compound	symmetry	theory	result
Ga2B	C2/c	r2SCAN meta-GGA	density 5.25 g/cc; E_hull (compound itself excluded from the hull) 113 meV per atom; E_coh per atom 3.84 eV/atom; D(EF) 0.23 per eV per atom
BaV2Sb2	P4/mbm	r2SCAN meta-GGA	density 6.05 g/cc; E_hull (compound itself excluded from the hull) 196 meV per atom; E_coh per atom 3.76 eV/atom; D(EF) 0.62 per eV per atom
Ca3O2	P63/mcm	r2SCAN meta-GGA	density 2.71 g/cc; E_hull (compound itself excluded from the hull) 205 meV per atom; E_coh per atom 4.76 eV/atom; D(EF) 0.38 per eV per atom
YZnGaO4	P4122	r2SCAN meta-GGA	density 5.66 g/cc; E_hull (compound itself excluded from the hull) 144 meV per atom; E_coh per atom 5.32 eV/atom
Ta7Re3Au	I4mm	r2SCAN meta-GGA	density 17.92 g/cc; E_hull (compound itself excluded from the hull) 87 meV per atom; E_coh per atom 7.71 eV/atom; D(EF) 0.55 per eV per atom
Sc6Hf2H15	Imm2	r2SCAN meta-GGA	density 5.02 g/cc; E_hull (compound itself excluded from the hull) 11 meV per atom; E_coh per atom 3.83 eV/atom; D(EF) 0.23 per eV per atom
ZnCo3Fe7GeO16	Cm	r2SCAN+U	density 5.37 g/cc; E_hull (compound itself excluded from the hull) 14 meV per atom
ScInSe3	R3m	r2SCAN+rVV10	density 4.98 g/cc; E_hull (compound itself excluded from the hull) 23 meV per atom; E_coh per atom 4.30 eV/atom